First-principles data

crystal	system	theory	remark	smallest bonded Si–Ni distance [Å]	longest Si-Ni bond distance [Å]	bonded Si–Si distance [Å]	substrate–adsorbate bond distance d(Si–Ti) [Å]
bare NiSi (010) substrate (Pnma axes, b < a, c)	surface Si atom (bonded to 4 Ni and Si, and to Ti of the adsorbate; 0.2 Å above the adsorbate-free surface's top heavy atom) beside intact adsorbed Ti(OiPr)4, coverage 0.44 per nm²	r2SCAN+rVV10	the thin slab distorts; the surface is metastable, as it has a lower form; partly dissociated, with a bond stretched by over 18%	2.27	2.45	2.48	2.63